Calculated properties

Sc2Mg2Ru intermetallic (I4/mmm) by DFT (r2SCAN) → volume 20.6 Å^3/atom
Ta3VS6 (P6322) by r2SCAN+rVV10 → volume 17.4 Å^3/atom